First-principles data

formula	case	functional	remark	result
loss of one O atom from adsorbed CCCHCHCO to the Rh(100) surface, leaving CCHCHCC* and O*	-	harmonic transition-state theory on RPBE//rev-vdW-DF2	-	log10(k_f/s⁻¹) at 200 °C 0.5; log10(k_f/s⁻¹) at 300 °C 2.7; log10(k_f/s⁻¹) at 400 °C 4.3; log10(k_rev/s⁻¹) at 300 °C, per site at unit coverages 4.4
reaction Ir(cod)(Cp)* → Ir(cod)* + (Cp)* on Ir(111) precovered with 7.4 O per nm²	1.61 nm² cell, cod: 1,5-cyclooctadiene	harmonic transition-state theory on RPBE//rev-vdW-DF2	DFT didn't follow the whole path; may be too fast, as any rise to the separated fragments isn't counted; the reactant is unbound in this method, so this means little	log10(k_f/s⁻¹) at 200 °C -11.4; log10(k_f/s⁻¹) at 300 °C -7.0; log10(k_f/s⁻¹) at 400 °C -3.9
surface reaction Mo(acac)2(ads) + H(ads) → Mo(acac)(ads) + Hacac(ads) on Mo(111)	Hacac: acetylacetone (enol), acac: acetylacetonate	harmonic transition-state theory on optB88-vdW//rev-vdW-DF2	the same calculation in rev-vdW-DF2 missed its lab check on barriers; a much lower path may exist; only an estimate, as no saddle converged	log₁₀(k_1/s⁻¹), forward step, per site with θ = 1 for each adsorbed reactant, T = 200 °C -31.9; log₁₀(k_1/s⁻¹), forward step, per site with θ = 1 for each adsorbed reactant, T = 300 °C -24.1; log₁₀(k_1/s⁻¹), forward step, per site with θ = 1 for each adsorbed reactant, T = 400 °C -18.6; log10(k_rev/s⁻¹) at 300 °C, per site at unit coverages -14.8
reaction Ru(cymene)(tmm)* → Ru(CH2C(CH)CH2)(cymene)* + H* on Ru(0001) precovered with 7.5 NH per nm²	1.59 nm² cell, cymene: p-cymene, tmm: trimethylenemethane	harmonic transition-state theory on r2SCAN+rVV10//rev-vdW-DF2	the same calculation in rev-vdW-DF2 missed its lab check on clean surfaces' barriers; the layer has a lower arrangement that the search missed; may be too fast, as any rise to the separated fragments isn't counted	log10(k_f/s⁻¹) at 200 °C 6.0; log10(k_f/s⁻¹) at 300 °C 7.2; log10(k_f/s⁻¹) at 400 °C 8.0